Simulation summary

* a-GaZnO (Ga:Zn = 1:5), Zn atom (neighbours O at 1.90, 1.92, 1.96 and 2.38 Å; nearest metal Zn at 2.58 Å; 2.24 Å from the defect) at an O vacancy (charge +2; the missing O was bonded to 4 Zn; nearest metals Zn at 1.6 Å, Zn at 1.9 Å, Zn at 2.2 Å, Zn at 2.5 Å and Zn at 3.1 Å): DFT-r2SCAN (remark: not checked against measurements; a learned potential made the glass; includes a lasting rearrangement of the glass; without the cell's charged background, about 0.2 eV higher per unit of positive charge; with the core hole its sign may differ) initial-state zinc 1s core-electron binding energy minus its mean value in the film without defects 0.78 eV, initial-state Zn 1s core-level binding energy shift relative to the same atom in the defect-free structure 0.75 eV